Simulation summary

GeH(SiH3)2-H + H2O2 reaction (aqueous Ge-H oxidation, cluster model of SiGe), 3 further explicit waters, etchant at 1 mol/L, one-step oxidation
functional: LC-ωPBE-D3(BJ)/SMD//B3LYP-D4
remark: this method missed its lab check; the change with temperature is unreliable; B3LYP-D4 and ωB97M-V disagree, so the saddle may be misplaced; ωB97M-V's barriers for Ge and SiGe are far above those from measured etch rates
log10 k (Eyring, per bond, k in s⁻¹, 80 °C, 1 M etchant): -16.0